{"compound": "a-In–Ga–Zn–O with cation ratio In:Ga:Zn = 1:4:1", "system": "Ga atom (neighbours O at 1.85, 1.86, 1.86 and 1.89 Å; nearest metal Ga at 3.17 Å; 4.64 Å from the defect) at an O vacancy holding one H (charge 0; as H on metal; the missing O was bonded to 3 Ga; nearest metals Ga at 1.8 Å, Ga at 2.1 Å, Ga at 2.3 Å, Zn at 2.8 Å and Ga at 3.1 Å)", "method": "r2SCAN", "remark": "a learned potential made the glass; this form is never the stable one in HSE06", "net s spin on the atom (in its PAW sphere) [electrons]": 0.007, "net p spin on the atom (in its PAW sphere) [electrons]": 0.005, "net d spin on the atom (in its PAW sphere) [electrons]": 0.001}
{"compound": "Si self-diffusion along the Σ9 (114)[1-10] symmetric tilt grain boundary in diamond-cubic Si", "system": "q = 0", "method": "DD-PBE0", "remark": "not checked against measurements", "formation energy of the Si vacancy [eV]": 2.66, "formation energy of the Si self-interstitial [eV]": 2.21}
{"compound": "cubic iron", "space_group": "Im-3m", "system": "shear plane (112), shear direction [11-1], remaining stresses zero", "method": "PBEsol", "remark": "past the first instability in PBEsol", "volume change (at 24.5% shear strain) [%]": 3.1, "volume change (at 28% shear strain) [%]": 3.7, "volume change (at 31.5% shear strain) [%]": 4.3, "volume change (at 35% shear strain) [%]": 4.8, "volume change (at 38.5% shear strain) [%]": 4.9}
{"compound": "clean (111) surface of copper", "system": "O atom (in CO; bonded to C) of the adsorbed product of the step CoCp(CO)2 → Co(C5H5)(CO)* + CO*, surface coverage 1.14 nm⁻²", "method": "RPBE ΔSCF on r2SCAN+rVV10 geometries", "remark": "not checked against measurements; not fully relaxed in its magnetic state; the product may have lower forms", "core-level O 1s binding-energy shift (relative to O bonded to C in gaseous CoCp(CO)2, after adding the adsorbate-free surface's work function) [eV]": -2.87}
{"compound": "ligand redistribution TaH(CH3)2Cl2(g) + AlH3(g) → TaH2(CH3)Cl2(g) + AlH2(CH3)(g)", "method": "ωB97X-D3(BJ)", "Ta-C distance (reacting bond in the first reactant) [Å]": 2.13, "Ta-C Mayer bond order (reacting bond in the first reactant)": 1.10, "Hirshfeld charge on the Ta in the first reactant [e]": 0.63, "Al-H distance (reacting bond in the second reactant) [Å]": 1.59, "Al-H Mayer bond order (reacting bond in the second reactant)": 0.95, "Hirshfeld charge on the Al in the second reactant [e]": 0.49}
{"compound": "reaction Ru(Me-amd)2(CO)2* → Ru(CH3NC(CH3)NCH2)(Me-amd)(CO)2* + H* on Ru(0001) precovered with 10.1 H per nm²", "system": "1.59 nm² cell, Me-amd: N,N'-dimethylacetamidinate", "method": "r2SCAN+rVV10//rev-vdW-DF2", "remark": "the same calculation in rev-vdW-DF2 missed its lab check on clean surfaces' barriers; a stray imaginary mode, so a lower structure may lie near; the search may have missed a lower arrangement of the layer", "activation barrier from the adsorbed reactant [eV]": 0.66, "energy of the transition state relative to the gas-phase reactant [eV]": -3.72}
{"compound": "hydroxylated monoclinic HfO2(-111), with 2.3 terminal OH and 2.3 bridging OH per nm²", "system": "band of the Hf-O stretch of OH bonded to Hf and Ru (one mode per cell) at the reacting site after the step O-H* + Ru(EtCp)(dmpd) → O-Ru(EtCp)* + Hdmpd (dmpd = 2,4-dimethylpentadienyl), 1.3 nm² cell", "method": "PBEsol", "remark": "not checked against measurements; the product may have lower forms", "infrared intensity (per cell, field normal to the surface) [km/mol]": 0.4}
{"compound": "cubic Mo3Al", "space_group": "Pm-3n", "system": "Ta diffusion via vacancies, substituting for Mo, as a complex with a vacant Mo site", "method": "RPBE on r2SCAN geometries", "remark": "not checked against measurements; an upper bound; activation energies built on it missed their lab check", "migration barrier (along [100]) [eV]": 3.47, "upper bound on the migration barrier (in all three dimensions) [eV]": 3.51, "top of the highest hop in which the guest moves (above the lowest guest-vacancy pair) [eV]": 3.28}
{"compound": "rhombohedral indium gallium zinc oxide", "space_group": "R3m", "system": "Ce_In, ordered host, defect charge +1, defect density 1E20/cm³, carrier scattering of phonons omitted, direction-averaged", "method": "r2SCAN + T-matrix and Boltzmann transport", "remark": "this method missed its lab check on dopants that give free carriers; the defect's scattering is probably a little low; the real, disordered material conducts heat much less well", "lattice thermal conductivity at 300 K (with only the defect's force-constant change) [W/(m K)]": 22.7}
{"compound": "cubic zirconium nitride", "space_group": "Fm-3m", "system": "O bound to the Zr vacancy, O coordination: 3 Zr + 4 N, incl. E_f of the Zr vacancy, μ_O from O2(g), μ_Zr from elemental Zr", "method": "r2SCAN", "remark": "not checked against measurements; a site further from the vacancy may bind it more", "solution energy (without zero-point energy) [eV]": 1.60, "solution energy (with zero-point energy) [eV]": 1.65}
{"compound": "amorphous In-Ga-O with In:Ga = 1:2", "system": "In atom (bonded to 5 O at 2.06 to 2.46 Å), pristine structure from quench run 5", "method": "r2SCAN", "remark": "such values missed their lab check, which had only other elements; a learned potential made the glass", "quadrupole coupling C_Q of ¹¹⁵In [MHz]": -89, "field-gradient asymmetry η": 0.51}
{"compound": "the gas-phase protolysis InF3 + CH3CH(CH3)OH → In(CH3CH(CH3)O)F2 + HF", "method": "collision-limit rate theory on ωB97M-V//ωB97X-D3(BJ)", "remark": "this method missed its lab check on rates; no saddle was found, and the real rate may be far lower; the pair may be trapped as a complex", "log10 of an upper bound on the rate constant in cm³ molecule⁻¹ s⁻¹ (100 °C, high-pressure limit)": -12.6, "log10 of an upper bound on the rate constant in cm³ molecule⁻¹ s⁻¹ (200 °C, high-pressure limit)": -12.3, "log10 of an upper bound on the rate constant in cm³ molecule⁻¹ s⁻¹ (300 °C, high-pressure limit)": -12.0, "log10 of an upper bound on the rate constant in cm³ molecule⁻¹ s⁻¹ (400 °C, high-pressure limit)": -11.9}